When TiVO4 [I-4m2, tetragonal] (+1% (110) biaxial strain) is calculated with PBEsol+U, the theoretical band gap Eg is 0.0 eV.